DFT results

ZrSnGeSiO8 (Pm, monoclinic) by HSE06 (remark: doubtful: it includes the strain energy of another functional's geometry) -> energy of mixing ΔE_mix (reference states: Sn2GeSiO8 and Zr2GeSiO8, both in space group Pm) 2.785 meV/atom